We ran DFT (r2SCAN) on Co incorporated on the Pt sublattice (Co_Pt) in Sr5PtAg2 (space group P-1, No. 2) (1 of 4 replaced) and found that its lattice parameter a is 7.550 Å, its cell length b is 8.408 Å, its unit cell dimension c is 9.901 Å, its average distance from the impurity site to the 6 nearest atoms is 2.957 Å and its lattice volume change on a per-atom basis is -0.798 %.